Simulation summary

Compound  Case  Functional  Remark  Result
α-cristobalite SiO2(101) with 4.9 single silanols per nm²  reaction O-WCl4* + SiH4 → O-WHCl3* + SiH3Cl (ligand swap with a co-reactant; following O-H* + WCl5 → O-WCl4* + HCl; the grafted W is bonded to one O and one OH of the surface), 1.63 nm² cell  rev-vdW-DF2//r²SCAN+rVV10  not checked against measurements  adsorption energy before reaction (negative if bound) -0.28 eV; reaction energy (from the separated reactants to the separated products) 0.29 eV; reaction energy (from the separated reactants to the separated products, at the best site found) 0.26 eV; reaction energy (from the separated reactants to the adsorbed products, before desorption) -0.04 eV; desorption energy of the gaseous product 0.34 eV
otherwise H-covered Si(001)-2×1  reaction H2O(g) → OH* + H* (dissociative adsorption) at the two atoms of one dimer (bare Si and bare Si), 2.36 nm² cell  HSE06-D3(BJ)//r²SCAN+rVV10  not checked against measurements  adsorption energy before reaction (negative if bound) -0.75 eV; reaction energy (from the separated reactants to the product) -2.65 eV